First-principles data

Compound & Space group & System & Method & N(E) within ~0.4 eV of E$_{F}$ [states/eV per atom] \\
\hline
ordered Ta$_{1.75}$Nb$_{0.25}$N & P3m1 & O$_{N}$ defect (site 4 of 4), substitution level 1/16 & LDA & 0.435 \\
Ca$_{3}$In$_{12}$Sn & P4/mmm & - & HSE06 & 0.426 \\
BaPd$_{4}$SnP$_{2}$ & P4/mmm & P$_{Pd}^{0}$ defect, supercell size: 32 atoms & r2SCAN+SOC & 0.486 \\
CaYPd4Ga2 & P-6m2 & - & LAK & 0.454 \\
SrNiGe$_{2}$ & R$\bar{3}$m & Ge$_{Ni}^{0}$ defect, supercell size: 32 atoms & r2SCAN+rVV10 & 0.300 \\
W3MoRu12 & Pmm2 & neutral Ru vacancy (site 2 of 8), 32-atom cell & optPBE-vdW & 0.995 \\
Ag3BiS2Se2 & P1 & - & PBEsol & 0.586 \\
Pd$_{3}$Ag$_{13}$ & Amm2 & Zn$_{Pd}$ defect (next to 11 Ag and 1 Pd), substitution level 1/6 & HSE06 & 0.233 \\